{"formula": "Sn2Pt2NbSc", "sg": "Pmn2_1", "xc": "PET-OMat-S+D3(BJ) (machine-learned potential)", "energy of formation [eV/atom]": -0.80}
{"formula": "Ru2MoTi3(101) slab", "sg": "P4/mmm", "case": "11.6 Å film", "xc": "DFT-r2SCAN", "density of states within about 0.2 eV of the Fermi level [states/eV per atom]": 0.604}